{"compound": "Mg₂Si₃", "space_group": "Pnnm", "method": "GGA-PBEsol", "remark": "doubtful", "density of states within about 0.2 eV of the Fermi level [states/eV per atom]": 0.459}